[r2SCAN+rVV10] initially bare m-WO₃(001) after adsorption of 5.5 HCl/nm², 1.08 nm² cell: ⟨q_Bader⟩, added H, CN_O = 1 = 0.65 e, average H–O bond length of added H bonded to 1 O = 1.018 Å
[r2SCAN+rVV10] Mn adatom on freestanding pristine h-BN monolayer, biaxially stretched by 2%, at the transition state for passing through: deformation energy of the sheet = 11.42 eV
[r2SCAN on r2SCAN+rVV10 geometries] bare Cu(111) surface, adsorbed product of the step NH3 → NH2* + H* (NH3 dissociates at a bond to H), coverage 1.14 per nm² (remark: the product may have lower forms): electron work function (EWF) with adsorbate = 4.42 eV
[HSE06 ΔSCF on r2SCAN geometries] 4H-SiC (P63mc), C on Si's site next to Cl on C's site, 4H polytype, charge +3, on the Si site with 4 C at 1.88 to 1.89 Å and the C site with 4 Si at 1.88 to 1.90 Å, atom: Si with 3 C at 1.82 Å and 1 Cl at 2.22 Å, 2.2 Å from the defect (remark: such values missed their lab check; the frozen core may make Si's shifts 10 to 20% too large): ΔEB(Si 2p) relative to the same site in the perfect lattice = 2.02 eV, Si 2p core-level binding energy shift relative to the average over Si sites in the perfect crystal = 2.00 eV
[HSE06] HfO2 (Pca21), N on O's site next to Si on Hf's site, charge 0, spin 1/2, on the O site with 3 Hf at a mean 2.10 Å, about C1 symmetry, nucleus: Si with 4 O at 1.69 to 1.97 Å and 1 N at 1.83 Å, part of the defect, 1.83 Å from the atom with the most spin (remark: this charge is never the stable one; the electron may be partly the host's own; the isotropic part lacks core polarization): isotropic ²⁹Si hyperfine parameter A_iso = 41.4 MHz, anisotropic ²⁹Si hyperfine constant b (A∥ = a + 2b) = 0.84 MHz
[DD-PBE0 on HSE06 geometries] wurtzite GaN, pair made of a cadmium atom occupying a gallium lattice site and an interstitial lithium atom, charge +1, spin 1/2, about Cs symmetry, nucleus: Ga with 4 N at 1.92 to 2.00 Å and 1 Li at 2.41 Å, 5.25 Å from the atom with the most spin, mean of 2 alike (remark: the isotropic part lacks core polarization): gallium-69 contact hyperfine constant = -21.2 MHz, ⁶⁹Ga anisotropic hyperfine parameter b (A∥ = a + 2b) = 2.17 MHz
[transition-state theory on HSE06-D3(BJ)//r2SCAN+rVV10] otherwise clean Ge(001)-2×1, reaction SnH3* → SnH2* + H* (decomposition of an adsorbed fragment; the group's H moves to a surface Ge atom that is bonded to its site, and its Sn atom bonds to a surface Ge atom that is bonded to its site) at neighbouring atoms of two dimers in one row (Ge-SnH3 and Ge-H), 2.56 nm² cell (remark: r2SCAN+rVV10 missed its lab check on barriers; a state with two lone dangling bonds may have a lower, spin-polarized form): log k (base 10, s⁻¹), 300 °C = 9.9, log k (base 10, s⁻¹), 400 °C = 10.3, log k (base 10, s⁻¹), 500 °C = 10.5
[RPBE on r2SCAN geometries] TiN (Fm-3m), dissolved Rh, rich limits set by the pure elements or spontaneous vacancies, ignoring other compounds (remark: not checked against measurements): equilibrium activation energy for diffusion by the interstitial mechanism, relative to its most stable site (Ti-rich limit) = 5.35 eV, equilibrium activation energy for diffusion by the interstitial mechanism, relative to its most stable site (N-rich limit) = 6.50 eV
[RPBE//rev-vdW-DF2] the reaction SiCl3I* → SiCl2I* + Cl* on Co/Si-terminated CoSi2(110) (remark: not checked against measurements): ΔE_rxn (species adsorbed separately) = -0.89 eV
[r2SCAN+rVV10] hydrogen-passivated Si(100)-2×1 surface with one hydrogen atom on each dimer atom, etch step (*Si)2(*SiH)SiH + H(g) → (*Si)2SiH2 + *SiH (H• breaking the Si-Si dimer bond; doped with P; P in place of a subsurface Si, two bonds from the site), 1.18 nm² cell (remark: not checked against measurements; a state is metallic, and so sensitive to the k-mesh): energy change on forming the product from the separated reactants at the most favourable site identified = -1.91 eV
[PBEsol ΔSCF on r2SCAN+rVV10 geometries] bare Al(111) surface, F atom (in F5W; bonded to W, and to Al of the surface; one of 3 alike) of the adsorbed product of the step WF6 → WF5* + F*, coverage 0.91 per nm² (remark: its lab check passed, but had no case like this; the product may have lower forms): F 1s BE (vs. EF, one-point calibration to experiment) = 685.46 eV
[harmonic transition-state theory on rev-vdW-DF2] Si₂Cl₆* → SiCl₂SiCl₃* + Cl* on a CoSi(100) slab (Co/Si-terminated) with a preadsorbed Cl coverage of 6.8 nm⁻², 1.17 nm² cell (remark: this method missed its lab check on clean surfaces' barriers; may be too fast, as any rise to the separated fragments isn't counted): log10 of the forward rate constant in s⁻¹ at 200 °C = -13.2, log10 of the forward rate constant in s⁻¹ at 300 °C = -9.0, log10 of the forward rate constant in s⁻¹ at 400 °C = -6.1, log10 of the reactive uptake coefficient at 300 °C, excluding site blocking by the layer = -22.3
[harmonic transition-state theory on r2SCAN+rVV10//rev-vdW-DF2] the reaction CCCHCHCO* → CHCHCC* + CO* on Ir(100) (remark: the same calculation in rev-vdW-DF2 missed its lab check on barriers): log10 of the forward rate constant in s⁻¹ at 200 °C = 10.4, log10 of the forward rate constant in s⁻¹ at 300 °C = 10.9, log10 of the forward rate constant in s⁻¹ at 400 °C = 11.2, 300 °C reverse rate constant per site at unit coverages, log10(k/s⁻¹) = 0.8
[r2SCAN] Ga-Zn-O in the amorphous phase (Ga:Zn at. ratio 1:2), Zn atom (bonded to 4 O at 1.89 to 2.03 Å), defect-free, quenched sample 4 (remark: such values missed their lab check; a learned potential made the glass): QCC C_Q for Zn-67 = -22.1 MHz, quadrupolar asymmetry = 0.68
[r2SCAN+rVV10//rev-vdW-DF2] step H₂O* → OH* + H* on DMBD-precovered Ru(0001) (1.3 DMBD/nm²), 1.59 nm² cell, dmbd: 2,3-dimethylbutadiene (remark: the same calculation in rev-vdW-DF2 missed its lab check on clean surfaces' barriers; any barrier to entering the layer is left out): transition-state energy referenced to the vapour-phase reactant = 0.05 eV
[ωB97M-V//ωB97X-D3(BJ)] gaseous MnEt(CO)4⁺, doublet, cation of: tetracarbonyl(ethyl)manganese: change in electronic energy from doublet to quartet = 0.65 eV
[TASK on r2SCAN geometries] BP (F-43m) with Be on 1.56% of the B sites (6.7×10²⁰ cm⁻³), periodic array of neutral dopants, at the undoped r2SCAN lattice, no spin-orbit coupling (remark: not checked against measurements): ratio of doped to pristine band group velocity at the Fermi level, with supercell folding corrected for = 0.97, Bloch spectral weight of the unfolded band at the Fermi level EF = 91 %, contribution of beryllium orbitals to the band on the Fermi surface (FS) = 2.2 %, band weight on replaced host atom (undoped, at FS) = 0.7 %
[PBE0-D3(BJ)/SMD//B3LYP-D4] HF attack on a Si(OH)F₂-OSiH₃ cluster representing SiO₂ with Si–O bond rupture in aqueous medium, 4 further explicit waters, etchant at 1 mol/L, associative path (remark: this method missed its lab check; the change with temperature is unreliable): log10 of the Eyring rate constant per bond (s⁻¹) at 80 °C and 1 M etchant = 5.1
[ωB97M-V/SMD//B3LYP-D4] the first transition state in the aqueous cleavage of the Ge-S bond of GeH2(OH)-SGeH3 (a cluster model of GeS2) by water, 3 further explicit waters, in pure water, associative path; at this point: Ge-O forms and 2 H transfers: Wiberg bond order (WBO) of the germanium–sulfur bond to the leaving group = 0.56, IAO charge on the central Ge atom = 0.99 e, q_IAO(leaving S) = -0.67 e, Wiberg index of the developing Ge···O bond = 0.49
[PBEsol on HSE06 geometries] 2H-AlN, osmium atom occupying an aluminum lattice site, charge -2, spin 3/2, about C3v symmetry, nucleus: Al with 4 N at 1.82 to 1.93 Å, 2.84 Å from the atom with the most spin, mean of 3 alike: ²⁷Al CQ = -5.85 MHz, net spin within the atom's Voronoi cell = 0.032 electrons
[r2SCAN] In₂O₃ with an amorphous structure, O atom (bonded to 3 In; 3.25 Å from the defect) at an O vacancy holding two H (charge 0; as two H on metals; the missing O was bonded to 3 In; nearest metals In at 2.2 Å, In at 2.3 Å, In at 2.4 Å, In at 3.2 Å and In at 3.2 Å) (remark: not checked against measurements; a learned potential made the glass; with the core hole its sign may differ): O 1s XPS binding energy shift (initial-state approximation) referenced to the mean of all O sites in the defect-free film = -0.16 eV, defect-induced initial-state shift in the O 1s binding energy of the same atom = 0.04 eV
[rev-vdW-DF2] surface reaction WF₆(ads) + Al(ads) → WF₅(ads) + AlF(ads) on W(110) (remark: this method missed its lab check; an adsorbed state has a lower form, perhaps behind a barrier; the saddle is only one stage's, and another may be higher; DFT didn't follow the whole path): activation barrier with respect to the separately adsorbed reactants = 0.24 eV
[HSE06] α-quartz GeO2 (P3121), Mg on Ge's site, charge +2, spin 2, about C1 symmetry, nucleus: O with 2 Ge at 1.72 to 1.75 Å, 4.94 Å from the atom with the most spin (remark: a lower, rearranged state exists; the ground state is unsure): ¹⁷O principal hyperfine coupling constant (smallest in magnitude) = 3.15 MHz, ¹⁷O HFC principal value Aii (second largest in magnitude) = 3.18 MHz, ¹⁷O A-tensor eigenvalue of largest magnitude = -4.60 MHz, A_iso^core(¹⁷O) = 2.12 MHz
[rev-vdW-DF2 with HSE06 band edges] Al₂SbAs (P4̄m2, No. 115), interstitial iron atom, an ordered alloy, with the pure elements as reservoirs (remark: a lower state may be missing; not checked against measurements): formation energy with the Fermi level at midgap = 1.91 eV, defect charge state q (EF at midgap) = 1 e